First-principles data

Q: What does r2SCAN+rVV10 give for Ni6SnSe2 [I-4m2]?
A: The density is 8.26 g/cm³, the formation energy with respect to competing phases is 70 meV per atom, the cohesive energy is 4.44 eV/atom and the density of states at the Fermi level is 0.61 per eV per atom.

Q: What does r2SCAN+rVV10 give for O11S4 [P1]?
A: The density is 2.54 g/cm³, the formation energy with respect to competing phases is 23 meV per atom and the cohesive energy is 4.03 eV/atom.

Task: estimate the DFT-r2SCAN result for ordered YHf0.5Zr0.5Sb [P-4m2].
Answer: density 7.56 g/cm³, formation energy with respect to competing phases 41 meV per atom, cohesive energy 5.13 eV/atom and density of states at the Fermi level 0.72 per eV per atom

Q: What does DFT-r2SCAN give for B2CHf4Sn2 [R-3m]?
A: The density is 11.52 g/cm³, the formation energy with respect to competing phases is 16 meV per atom, the cohesive energy is 6.58 eV/atom and the density of states at the Fermi level is 0.34 per eV per atom.

Q: What does DFT-r2SCAN give for BaNbO6Ta [P2/m]?
A: The density is 6.75 g/cm³, the formation energy with respect to competing phases is 1 meV per atom and the cohesive energy is 6.92 eV/atom.

Task: estimate the DFT-r2SCAN result for WC-type CTa [P-6m2].
Answer: density 13.86 g/cm³, cohesive energy 8.05 eV/atom and density of states at the Fermi level 0.379 per eV per atom
Experiment gives CTa (B1, Fm-3m) a cohesive energy of 1635 kJ/mol. Experiment gives CTa (fcc, Fm-3m) a density of 14.48 g/cm³.

Task: estimate the DFT-r2SCAN result for Al5CuTi2 [P4/mmm].
Answer: density 4.09 g/cm³, formation energy with respect to competing phases -14 meV per atom, cohesive energy 4.34 eV/atom and density of states at the Fermi level 0.33 per eV per atom

Q: What does r2SCAN+U give for Li2NiMnO4 [P2/c]?
A: The density is 4.62 g/cm³ and the formation energy with respect to competing phases is 12 meV per atom.

Q: What does DFT-r2SCAN give for CsF7HI [P-1]?
A: The density is 3.94 g/cm³ and the cohesive energy is 3.06 eV/atom.

Task: estimate the DFT-r2SCAN result for HfLi8O6 [R-3].
Answer: density 4.17 g/cm³, formation energy with respect to competing phases -1 meV per atom and cohesive energy 4.80 eV/atom

Q: What does r2SCAN+U give for O3W [P6mm]?
A: The density is 6.34 g/cm³ and the formation energy with respect to competing phases is 18 meV per atom.
In the lab, O3W (P21/c) shows a density of 7.3 g/cm³.

Q: What does r2SCAN+rVV10 give for NiTaTe2 [Pmna]?
A: The density is 9.07 g/cm³, the formation energy with respect to competing phases is -4 meV per atom, the cohesive energy is 4.98 eV/atom and the density of states at the Fermi level is 0.41 per eV per atom.

Q: What does r2SCAN+rVV10 give for CsI2 [P4/mmm] (without spin polarization)?
A: The density is 3.97 g/cm³, the cohesive energy is 2.38 eV/atom and the density of states at the Fermi level is 0.154 per eV per atom.

Q: What does r2SCAN+rVV10 give for N3ReTh [R-3c]?
A: The density is 12.63 g/cm³, the formation energy with respect to competing phases is 5 meV per atom, the cohesive energy is 6.84 eV/atom and the density of states at the Fermi level is 0.50 per eV per atom.

Task: estimate the DFT-r2SCAN result for YbAg2Si2 [I4/mmm].
Answer: density 7.98 g/cm³, formation energy with respect to competing phases -5 meV per atom, cohesive energy 3.77 eV/atom and density of states at the Fermi level 0.45 per eV per atom

Task: estimate the r2SCAN+rVV10 result for GeIrP [Pmn2_1].
Answer: density 10.37 g/cm³, formation energy with respect to competing phases 7 meV per atom and cohesive energy 5.61 eV/atom

Q: What does DFT-r2SCAN give for Ta3SbS6 [Cm]?
A: The density is 6.98 g/cm³, the formation energy with respect to competing phases is 65 meV per atom and the cohesive energy is 5.43 eV/atom.

Task: estimate the DFT-r2SCAN result for B2 NZr.
Answer: density 7.72 g/cm³, cohesive energy 6.24 eV/atom and density of states at the Fermi level 0.43 per eV per atom
In the lab, NZr (B1, Fm-3m) shows a density of 7.3 g/cm³ (X-ray). In the lab, NZr (cubic, Fm-3m) shows a cohesive energy of 7.51 eV per atom (atomization energy from thermochemical data at 298 K).

Q: What does DFT-r2SCAN give for CoInLi2 [F-43m] (without spin polarization)?
A: The density is 5.41 g/cm³, the cohesive energy is 2.49 eV/atom and the density of states at the Fermi level is 0.558 per eV per atom.

Task: estimate the DFT-PBE result for LiPt2Ga [Fm-3m].
Answer: density 13.94 g/cm³, formation energy with respect to competing phases -90 meV per atom, cohesive energy 4.54 eV/atom and density of states at the Fermi level 0.55 per eV per atom

Task: estimate the r2SCAN+rVV10 result for BiTh [Fm-3m].
Answer: density 10.85 g/cm³, formation energy with respect to competing phases 17 meV per atom, cohesive energy 5.19 eV/atom and density of states at the Fermi level 0.80 per eV per atom

Q: What does r2SCAN+rVV10 give for K3AuPo2 [R-3c]?
A: The density is 4.77 g/cm³, the formation energy with respect to competing phases is 14 meV per atom and the cohesive energy is 2.74 eV/atom.

Q: What does r2SCAN+rVV10 give for rock-salt AgO?
A: The density is 8.49 g/cm³, the cohesive energy is 3.10 eV/atom and the density of states at the Fermi level is 0.645 per eV per atom.
In the lab, AgO (P21/c) shows a density of 7.483 g/cm³ (298 K).

Q: What does r2SCAN+rVV10 give for PbSnS2 [Pmc21]?
A: The density is 6.42 g/cm³, the formation energy with respect to competing phases is -2 meV per atom and the cohesive energy is 3.78 eV/atom.
Experiment gives PbSnS2 (teallite, GeS type, Pnma) a density of 6.501 g/cm³ (298 K, X-ray diffraction).

Task: estimate the DFT-r2SCAN result for Co3O6Y [C2/m].
Answer: density 5.60 g/cm³, formation energy with respect to competing phases 5 meV per atom and cohesive energy 5.50 eV/atom

Q: What does r2SCAN+rVV10 give for BiZr [Cmcm]?
A: The density is 9.96 g/cm³, the formation energy with respect to competing phases is -50 meV per atom, the cohesive energy is 4.77 eV/atom and the density of states at the Fermi level is 0.60 per eV per atom.

Q: What does DFT-PBE give for Na4SnSb3 [Pmm2]?
A: The density is 4.38 g/cm³, the formation energy with respect to competing phases is 34 meV per atom, the cohesive energy is 2.25 eV/atom and the density of states at the Fermi level is 0.21 per eV per atom.

Task: estimate the r2SCAN+D4 result for HfS2Se [P2_1/m].
Answer: density 6.21 g/cm³ and formation energy with respect to competing phases 24 meV per atom

Task: estimate the r2SCAN+rVV10 result for Cu3SbSe4 [I-42m].
Answer: density 5.85 g/cm³, formation energy with respect to competing phases -5 meV per atom, cohesive energy 3.47 eV/atom and density of states at the Fermi level 0.23 per eV per atom
In experiments on it, the density is 6 g/cm³ (298 K, pycnometric).

Task: estimate the DFT-PBEsol result for GeNiSe [F-43m].
Answer: density 7.03 g/cm³ and density of states at the Fermi level 0.22 per eV per atom

Task: estimate the r2SCAN+rVV10 result for AsTe [R-3m].
Answer: density 6.65 g/cm³, cohesive energy 2.66 eV/atom and density of states at the Fermi level 0.474 per eV per atom

Task: estimate the DFT-r2SCAN result for NaP4Sc4 [P4/nmm].
Answer: density 2.84 g/cm³, cohesive energy 4.89 eV/atom and density of states at the Fermi level 0.134 per eV per atom